Calculated properties

Formula, Symmetry, Case, Method, Remark, Result
Cs2ZnF5, P4/mmm, "neutral Cs vacancy, 32-atom cell", r2SCAN+SOC, "doubtful: the average over energy may be far from the value at the Fermi level itself, and can even change the other way", "near-Fermi-level density of states (DOS, window half-width ≈ 0.4 eV) 0.575 states/eV per atom"
Cs3NaTe4, Immm, "(010) surface, 6.5 Å film", DFT-HSE06, -, valence band maximum below the vacuum level 3.38 eV
TiCu₂Rb₂Te₄, "C222, No. 21", "Sb_Te, 1 out of 16", DFT-HSE06, -, substitution energy E_sub 1.76 eV
Al₅Co₂Hf, "I4/mmm, No. 139", -, PET-OMat-S (machine-learned potential), -, volume 14.4 Å³ per atom